First-principles data

DFT-PBEsol gives Hf2N2S (P-3m1, trigonal) (P = 8 GPa) an average volume per atom of 13.3 Å³/atom.